Simulation summary

initially bare amorphous InGaZnO4, after replacing 6.0 O per nm² by 2 Cl each, 1.16 nm² cell / r²SCAN+rVV10 (remark: a rebuilt layer, which a real surface needn't reach; from a provisional projection; one patch of a glass that a learned potential made) / mean ICOHP of the intact back bonds to O after the modification (surface Zn bonded to 2 Cl of the added atoms) -1.69 eV